PdCoSi4 (P4/mmm), +2.25% biaxial strain in the (001) plane by PBEsol => wavenumber of the lowest-lying optical phonon at the Brillouin zone centre (negative if imaginary) 140.3 cm^-1